Computed values

With HSE06@PBE, we obtain for MgCd2Se3 (P3m1) (on the lattice of MgCd2S3) a calculated energy band gap of 2.25 eV. Calculations on C2N2S2Se (Pnma, no. 62) with DD-RSH-CAM yield a calculated energy band gap of 4.40 eV.